Computed values

crystal, symmetry, theory, remark, result
Sc2Au2Zn3, C2/m, r2SCAN meta-GGA, "metallic, and in good metals electrons carry most of the heat", ratio of bulk modulus to shear modulus 2.56; longitudinal wave speed cL 4.22 km s⁻¹; vt 2.14 km s⁻¹; average elastic wave velocity vm 2.40 km s⁻¹; Debye temperature 275 K; minimal lattice thermal conductivity (k_min) 0.70 W/mK
Mn4FeC2, C2, r2SCAN meta-GGA, -, n(Mn 3d) per atom summed over filled states 5.6; centre of gravity of the occupied Mn 3d states with respect to the Fermi energy -2.89 eV; n(Fe 3d) per atom summed over filled states 6.6; centre of gravity of the occupied Fe 3d states with respect to the Fermi energy -2.84 eV; n(C 2p) per atom summed over filled states 3.6; centre of gravity of the occupied C 2p states with respect to the Fermi energy -4.96 eV